With DD-r²SCANH with spin-orbit coupling, we obtain for Lu3TaO7 (C2221) a computed band gap of 6.0 eV. Calculations on SrMgC4 (P42/nnm) with DFT (r2SCAN) yield a computed band gap of 3.5 eV. Calculations on FrFeSn2O6 (P2/c) with r²SCAN+U yield a computed band gap of 2.5 eV. Calculations on NaZnAs (P-6m2) with hybrid DFT (HSE06) yield a computed band gap of 0.8 eV.